Computed values

Within r²SCAN, tetragonal praseodymium titanium germanide (PrTiGe) (P4/nmm) is found to have a largest spin moment within a sphere without 4f moments of 0.86 μB.

Within r2SCAN+rVV10, LaHBrF (R-3m) is found to have a mean electron mass of 5.00 electron masses.

orthorhombic Au₂O₇Te₂ (Pba2) was studied in r2SCAN+rVV10, where its electron mass within layers equals 0.73 m_e, its electron density of states mass equals 0.88 m_e, its effective density of conduction states at 300 K equals 2.1e+19 per cm³, its distance to the next conduction band equals 0.44 eV, its hole mass equals 3.8 m_e and its hole mass within layers equals 4.4 m_e.

orthorhombic potassium lithium bromide (KLi₂Br₃) (Immm) was studied in HSE, where its calculated band gap equals 5.54 eV.

trigonal ordered MgZr₁.₅Ti₀.₅C (P3m1) was studied in r²SCAN, where its volume equals 18.2 Å³ per atom.

Within HSE, Sr4CoHfO8 (Cmmm) is found to have a calculated band gap of 2.91 eV.

orthorhombic terbium vanadium boride (TbVB₄) (Pbam) was studied in r²SCAN, where its states at the Fermi level per eV per atom of its element (Tb 5d) equals 0.18, its states at the Fermi level per eV per atom of its element (V 3d) equals 0.62 and its states at the Fermi level per eV per atom of its element (B 2p) equals 0.054.

orthorhombic lanthanum bismuth fluoride (LaBi₂F₁₁) (Ibam) was studied in r²SCAN, where its states at Fermi level with spin-orbit coupling equals 0.08 per eV per atom.

Within HSE, monoclinic C₁₀H₁₀Cl₂N₂S₂Zn (C2/c) is found to have a calculated least direct gap of 3.33 eV and a calculated band gap with spin-orbit coupling of 3.29 eV.

BaCaHgP2 (Cmc21) was studied in r2SCAN+rVV10, where its electron density of states mass equals 0.23 m_e, its effective density of conduction states at 300 K equals 2.8e+18 per cm³, its distance to the next conduction band equals 0.31 eV, its hole mass equals 0.34 m_e, its hole density of states mass equals 0.42 m_e and its effective density of valence states at 300 K equals 6.7e+18 per cm³.

monoclinic potassium actinium copper oxide (KAcCuO₃) (C2/m) was studied in r²SCAN, where its mean electron mass equals 1.70 electron masses.

Within r²SCAN, monoclinic SnHgCu₂TeS₃ (Cm) is found to have an electrons per atom (filled shells, Cu 3d) of 9.8, a band centre from the Fermi level (filled shells, Cu 3d) of -2.05 eV, an electrons per atom (filled shells, Hg 5d) of 10, a band centre from the Fermi level (filled shells, Hg 5d) of -7.39 eV, an electrons per atom (filled shells, Sn 5s) of 1.3 and a band centre from the Fermi level (filled shells, Sn 5s) of -8.79 eV.